First-principles data

- CrSnRuO₆ in P4₂nm, no. 102: r2SCAN+U rms displacement at 298 K (Cr, c) 0.050 Å, rms displacement at 298 K (Cr, perpendicular to c) 0.056 Å, rms displacement at 298 K (Sn, c) 0.048 Å, rms displacement at 298 K (Sn, perpendicular to c) 0.057 Å, rms displacement at 298 K (Ru, c) 0.045 Å, rms displacement at 298 K (Ru, perpendicular to c) 0.051 Å
- NaCaAsO₄ in Pnma, no. 62: r²SCAN rms displacement at 298 K (Na, a) 0.130 Å, rms displacement at 298 K (Na, b) 0.113 Å, rms displacement at 298 K (Na, c) 0.106 Å, rms displacement at 298 K (Ca, a) 0.081 Å, rms displacement at 298 K (Ca, b) 0.084 Å, rms displacement at 298 K (Ca, c) 0.089 Å
- Bi₂Ga₂Al₂O₉ in Pbam, no. 55: r²SCAN rms displacement at 298 K (Bi, a) 0.071 Å, rms displacement at 298 K (Bi, b) 0.066 Å, rms displacement at 298 K (Bi, c) 0.084 Å, rms displacement at 298 K (Ga, a) 0.072 Å, rms displacement at 298 K (Ga, b) 0.069 Å, rms displacement at 298 K (Ga, c) 0.057 Å
- K₂Ge(IO₃)₆ in R3̄, no. 148: r²SCAN rms displacement at 298 K (K, c) 0.149 Å, rms displacement at 298 K (K, perpendicular to c) 0.132 Å, rms displacement at 298 K (Ge, c) 0.096 Å, rms displacement at 298 K (Ge, perpendicular to c) 0.085 Å, rms displacement at 298 K (I, c) 0.094 Å, rms displacement at 298 K (I, perpendicular to c) 0.090 Å
- Ba₂La₂NiTe₂O₁₂ in R3̄, no. 148: r2SCAN+U rms displacement at 298 K (Te, c) 0.062 Å, rms displacement at 298 K (Te, perpendicular to c) 0.055 Å, rms displacement at 298 K (O, c) 0.094 Å, rms displacement at 298 K (O, perpendicular to c) 0.088 Å
- SrBON in P2₁/c, no. 14: r²SCAN rms displacement at 298 K (O, a) 0.092 Å, rms displacement at 298 K (O, b) 0.086 Å, rms displacement at 298 K (O, c) 0.113 Å, rms displacement at 298 K (N, a) 0.080 Å, rms displacement at 298 K (N, b) 0.072 Å, rms displacement at 298 K (N, c) 0.110 Å
- BaNiNpS₃ in Cmcm, no. 63: r²SCAN rms displacement at 298 K (Np, a) 0.071 Å, rms displacement at 298 K (Np, b) 0.085 Å, rms displacement at 298 K (Np, c) 0.069 Å, rms displacement at 298 K (S, a) 0.085 Å, rms displacement at 298 K (S, b) 0.091 Å, rms displacement at 298 K (S, c) 0.091 Å
- Na₃Y₂ScSe₆ in C2/m, no. 12: r2SCAN+rVV10 rms displacement at 298 K (Sc, a) 0.090 Å, rms displacement at 298 K (Sc, b) 0.090 Å, rms displacement at 298 K (Sc, c) 0.103 Å, rms displacement at 298 K (Se, a) 0.091 Å, rms displacement at 298 K (Se, b) 0.091 Å, rms displacement at 298 K (Se, c) 0.095 Å
- pseudowollastonite-type SrGeO₃: r²SCAN rms displacement at 298 K (Sr, a) 0.090 Å, rms displacement at 298 K (Sr, b) 0.091 Å, rms displacement at 298 K (Sr, c) 0.085 Å, rms displacement at 298 K (Ge, a) 0.081 Å, rms displacement at 298 K (Ge, b) 0.081 Å, rms displacement at 298 K (Ge, c) 0.072 Å
- CuSnIrS₄ in Imma, no. 74: r²SCAN rms displacement at 298 K (Ir, a) 0.062 Å, rms displacement at 298 K (Ir, b) 0.057 Å, rms displacement at 298 K (Ir, c) 0.060 Å, rms displacement at 298 K (S, a) 0.076 Å, rms displacement at 298 K (S, b) 0.072 Å, rms displacement at 298 K (S, c) 0.072 Å
- CuAuAl₂O₄ in P6̄m2, no. 187: r²SCAN rms displacement at 298 K (O, c) 0.061 Å, rms displacement at 298 K (O, perpendicular to c) 0.065 Å
- Li₂ZnSiO₄ in P2₁/c, no. 14: r²SCAN rms displacement at 298 K (Li, a) 0.112 Å, rms displacement at 298 K (Li, b) 0.102 Å, rms displacement at 298 K (Li, c) 0.106 Å, rms displacement at 298 K (Zn, a) 0.085 Å, rms displacement at 298 K (Zn, b) 0.078 Å, rms displacement at 298 K (Zn, c) 0.089 Å
- LaZnF5 in C2/c: r²SCAN rms displacement at 298 K (La, a) 0.084 Å, rms displacement at 298 K (La, b) 0.093 Å, rms displacement at 298 K (La, c) 0.088 Å, rms displacement at 298 K (Zn, a) 0.089 Å, rms displacement at 298 K (Zn, b) 0.093 Å, rms displacement at 298 K (Zn, c) 0.100 Å
- Ra₂MgCl₆ in P2₁/c, no. 14: r2SCAN+rVV10 rms displacement at 298 K (Ra, a) 0.143 Å, rms displacement at 298 K (Ra, b) 0.149 Å, rms displacement at 298 K (Ra, c) 0.134 Å, rms displacement at 298 K (Mg, a) 0.120 Å, rms displacement at 298 K (Mg, b) 0.121 Å, rms displacement at 298 K (Mg, c) 0.119 Å
- Y₃Ag₄InS₈ in R3̄m, no. 166: r2SCAN+rVV10 rms displacement at 298 K (S, c) 0.111 Å, rms displacement at 298 K (S, perpendicular to c) 0.114 Å
- CsF₂ in I4/mmm, no. 139: r²SCAN rms displacement at 298 K (Cs, c) 0.164 Å, rms displacement at 298 K (Cs, perpendicular to c) 0.154 Å, rms displacement at 298 K (F, c) 0.164 Å, rms displacement at 298 K (F, perpendicular to c) 0.202 Å
- SrNb5O8 in P4/m: r²SCAN rms displacement at 298 K (Sr, c) 0.114 Å, rms displacement at 298 K (Sr, perpendicular to c) 0.139 Å, rms displacement at 298 K (Nb, c) 0.051 Å, rms displacement at 298 K (Nb, perpendicular to c) 0.057 Å, rms displacement at 298 K (O, c) 0.076 Å, rms displacement at 298 K (O, perpendicular to c) 0.073 Å
- CuIn₅S₈ in C2, no. 5: r²SCAN rms displacement at 298 K (S, a) 0.120 Å, rms displacement at 298 K (S, b) 0.118 Å, rms displacement at 298 K (S, c) 0.116 Å
- chalcopyrite CuInTe₂: r2SCAN+rVV10 rms displacement at 298 K (Cu, c) 0.131 Å, rms displacement at 298 K (Cu, perpendicular to c) 0.136 Å, rms displacement at 298 K (In, c) 0.121 Å, rms displacement at 298 K (In, perpendicular to c) 0.120 Å, rms displacement at 298 K (Te, c) 0.112 Å, rms displacement at 298 K (Te, perpendicular to c) 0.111 Å
- K₂PtAs₂ in Cmcm, no. 63: r2SCAN+rVV10 rms displacement at 298 K (K, a) 0.158 Å, rms displacement at 298 K (K, b) 0.158 Å, rms displacement at 298 K (K, c) 0.157 Å, rms displacement at 298 K (Pt, a) 0.191 Å, rms displacement at 298 K (Pt, b) 0.114 Å, rms displacement at 298 K (Pt, c) 0.107 Å
- Mg2GaCr3S8 in R-3m: r²SCAN rms displacement at 298 K (S, c) 0.084 Å, rms displacement at 298 K (S, perpendicular to c) 0.083 Å
- Ba2NdRuO6 in C2/m: r²SCAN rms displacement at 298 K (Ru, a) 0.057 Å, rms displacement at 298 K (Ru, b) 0.055 Å, rms displacement at 298 K (Ru, c) 0.055 Å, rms displacement at 298 K (O, a) 0.107 Å, rms displacement at 298 K (O, b) 0.112 Å, rms displacement at 298 K (O, c) 0.105 Å
- Dy2Cu(SO4)2(TeO3)2 in P-1: r²SCAN rms displacement at 298 K (Te, a) 0.072 Å, rms displacement at 298 K (Te, b) 0.082 Å, rms displacement at 298 K (Te, c) 0.079 Å, rms displacement at 298 K (S, a) 0.084 Å, rms displacement at 298 K (S, b) 0.078 Å, rms displacement at 298 K (S, c) 0.079 Å
- Ca₂MgMoO₆ in P2₁/c, no. 14: r²SCAN rms displacement at 298 K (Ca, a) 0.085 Å, rms displacement at 298 K (Ca, b) 0.082 Å, rms displacement at 298 K (Ca, c) 0.086 Å, rms displacement at 298 K (Mg, a) 0.071 Å, rms displacement at 298 K (Mg, b) 0.069 Å, rms displacement at 298 K (Mg, c) 0.067 Å
- 6H-Ba₃Cr₂MoO₉: r2SCAN+U rms displacement at 298 K (O, c) 0.077 Å, rms displacement at 298 K (O, perpendicular to c) 0.077 Å
- ZnInMoO₄ in Imma, no. 74: r2SCAN+U rms displacement at 298 K (Zn, a) 0.079 Å, rms displacement at 298 K (Zn, b) 0.077 Å, rms displacement at 298 K (Zn, c) 0.074 Å, rms displacement at 298 K (In, a) 0.063 Å, rms displacement at 298 K (In, b) 0.073 Å, rms displacement at 298 K (In, c) 0.066 Å
- Cs2NaLi2I5 in C2/m: r2SCAN+rVV10 rms displacement at 298 K (Li, a) 0.189 Å, rms displacement at 298 K (Li, b) 0.181 Å, rms displacement at 298 K (Li, c) 0.185 Å, rms displacement at 298 K (I, a) 0.177 Å, rms displacement at 298 K (I, b) 0.174 Å, rms displacement at 298 K (I, c) 0.172 Å
- SrBOF₃ in P2₁/c, no. 14: r²SCAN rms displacement at 298 K (Sr, a) 0.098 Å, rms displacement at 298 K (Sr, b) 0.107 Å, rms displacement at 298 K (Sr, c) 0.090 Å, rms displacement at 298 K (B, a) 0.097 Å, rms displacement at 298 K (B, b) 0.085 Å, rms displacement at 298 K (B, c) 0.078 Å
- RbMgScCl₆ in P3̄1c, no. 163: r2SCAN+rVV10 rms displacement at 298 K (Rb, c) 0.144 Å, rms displacement at 298 K (Rb, perpendicular to c) 0.187 Å, rms displacement at 298 K (Mg, c) 0.192 Å, rms displacement at 298 K (Mg, perpendicular to c) 0.140 Å, rms displacement at 298 K (Sc, c) 0.188 Å, rms displacement at 298 K (Sc, perpendicular to c) 0.132 Å
- SmBi₂O₄Cl in P4/mmm, no. 123: r²SCAN rms displacement at 298 K (Cl, c) 0.139 Å, rms displacement at 298 K (Cl, perpendicular to c) 0.136 Å
- BaIn2Te4 in P4/nbm: r2SCAN+rVV10 rms displacement at 298 K (Ba, c) 0.158 Å, rms displacement at 298 K (Ba, perpendicular to c) 0.124 Å, rms displacement at 298 K (In, c) 0.104 Å, rms displacement at 298 K (In, perpendicular to c) 0.138 Å, rms displacement at 298 K (Te, c) 0.124 Å, rms displacement at 298 K (Te, perpendicular to c) 0.127 Å
- Rb3AuSi4 in Pmmn: r²SCAN rms displacement at 298 K (Si, a) 0.152 Å, rms displacement at 298 K (Si, b) 0.150 Å, rms displacement at 298 K (Si, c) 0.110 Å